Calculated properties

Crystal  Symmetry  Case  Theory  Result
Ca$_5$Pt$_4$  No. 12  +1.5% biaxial strain in the (001) plane  DFT-PBEsol  strain energy per atom 2.518 meV atom⁻¹; average of the two in-plane principal stresses (tension taken as positive) 1.197 GPa
YIn$_5$AlN$_7$  No. 160  +2% biaxial strain in the (0001) plane, other dimensions held  PET-OMAD-S (machine-learned potential)  strain energy per atom 12.50 meV atom⁻¹; average of the two in-plane principal stresses (tension taken as positive) 7.796 GPa
orthorhombic LaInO3  Pnma  +2.4% biaxial strain in the (001) plane  PET-OMAD-S (machine-learned potential)  strain energy per atom 9.724 meV atom⁻¹; average of the two in-plane principal stresses (tension taken as positive) 4.233 GPa
Ti3TaAl2N2  P-3m1  -1% uniaxial strain along [11-20]  PET-MAD-S 1.6 (machine-learned potential)  strain energy per atom 1.098 meV atom⁻¹; uniaxial stress (tension positive) -2.568 GPa
V$_4$MnRu  No. 123  +3% shear strain between [100] and [001]  PET-MAD-S 1.6 (machine-learned potential)  strain energy per atom 2.847 meV atom⁻¹; shear stress component 2.381 GPa
SmYCo  No. 71  +0.5% biaxial strain in the (100) plane  MACE-MPA-0 (machine-learned potential)  strain energy per atom 0.272 meV atom⁻¹; average of the two in-plane principal stresses (tension taken as positive) 0.347 GPa
PtCu$_3$  No. 129  +2.4% biaxial strain in the (001) plane, other dimensions held  PET-MAD-S 1.6 (machine-learned potential)  strain energy per atom 14.96 meV atom⁻¹; average of the two in-plane principal stresses (tension taken as positive) 7.446 GPa
YFe2Ge2  I4/mmm  +2.25% biaxial strain in the (001) plane, other dimensions held  MACE-MPA-0 (machine-learned potential)  strain energy per atom 8.687 meV atom⁻¹; average of the two in-plane principal stresses (tension taken as positive) 3.711 GPa